1. HfSiO4 (I41/amd), Al on Si's site next to a vacancy of O, charge 0, spin 1/2, about Cs symmetry, nucleus: Hf with 7 O at 2.06 to 2.21 Å, 3.05 Å from the atom with the most spin: PBEsol on HSE06 geometries local spin population from Voronoi analysis 0.095 electrons
2. (-111) facet of monoclinic HfO2 hydroxylated to 2.3 terminal and 2.3 bridging OH sites per nm², band of the antisymmetric Mo-F stretch of F bonded to Mo (one mode per cell) at the reacting site after the step O-H* + MoF6 → O-MoF5* + HF, simulation cell of 1.3 nm²: r2SCAN+rVV10 (remark: not checked against measurements; other bonds also changed, which the equation doesn't show; the product may have lower forms) out-of-plane IR intensity per cell 2.9 km/mol
3. diplatinum silicide (Pt2Si) (#139), suspended 0.63 nm diameter [100]-oriented nanowire, 8-atom Pt5Si3 repeat unit: RPBE on rescaled r2SCAN geometries (remark: partly reconstructed from the ideal cut) smeared DOS at EF (Fermi level inside the gap) 0.255 states/(eV atom)
4. H atom transfer from adsorbed Ni(CH2CHCH2)2 to the Al-terminated NiAl(100) surface, leaving Ni(CH2CHCH2)(CH2CHCH)*: optB88-vdW//rev-vdW-DF2 (remark: the same calculation in rev-vdW-DF2 missed its lab check) Ea from the adsorbed reactant 0.78 eV, apparent activation energy relative to the gas-phase reactant -2.95 eV